Calculations on the gas-phase ion-pair formation e⁻ + AsCl2(SMe) → AsCl2⁺ + SMe⁻ + e⁻ with PBE0-D3(BJ)//ωB97X-D3(BJ) (remark: not checked against measurements) yield a thermochemical reaction threshold ΔE(0 K) of 9.45 eV. With PBE0-D3(BJ)//ωB97X-D3(BJ), we obtain for the gas-phase ion-pair formation e⁻ + SnMe3(NH2) → SnMe2(NH2)⁺ + CH3⁻ + e⁻ (remark: not checked against measurements) a thermochemical reaction threshold ΔE(0 K) of 9.02 eV. Calculations on WCl₃(OH)⁻ formation by electron attachment to gas-phase WCl₄(OH) with loss of a neutral chlorine atom with r2SCAN-D4//ωB97X-D3(BJ) (remark: not checked against measurements) yield a thermochemical reaction threshold ΔE(0 K) of 1.48 eV. With r2SCAN-D4//ωB97X-D3(BJ), we obtain for the gas-phase dissociative ionization e⁻ + thd → (CH3)3CCCHC(O)C(CH3)3⁺ + O + 2 e⁻ (parent molecule: the neutral radical of the 2,2,6,6-tetramethyl-3,5-heptanedionato ligand) (remark: not checked against measurements) a thermochemical reaction threshold ΔE(0 K) of 12.24 eV. With B2GP-PLYP-D3(BJ)//ωB97X-D3(BJ), we obtain for the gas-phase dissociative ionization e⁻ + SnMe(OMe)3 → SnMe(OMe)2⁺ + OCH3 + 2 e⁻ (remark: not checked against measurements) a thermochemical reaction threshold ΔE(0 K) of 10.24 eV. With CCSD(T)//ωB97X-D3(BJ), we obtain for the gas-phase DEA reaction e⁻ + TaBr → Ta + Br⁻ (remark: not checked against measurements; a ground state's spin is unsure; an atom's spin-orbit lowering may be too small) a thermochemical reaction threshold ΔE(0 K) of 0.30 eV. Calculations on the gas-phase dissociative ionization e⁻ + MoCl3(NEtMe) → MoCl3 + NEtMe⁺ (rearranged) + 2 e⁻ with r2SCAN-D4//ωB97X-D3(BJ) (remark: not checked against measurements) yield a thermochemical reaction threshold ΔE(0 K) of 8.24 eV. With ωB97M-V//ωB97X-D3(BJ), we obtain for dissociative ionization of gaseous GeF₂(OH)₂ to GeF₂(OH)⁺ + OH + 2e⁻ by electron impact (remark: not checked against measurements) a thermochemical reaction threshold ΔE(0 K) of 13.61 eV.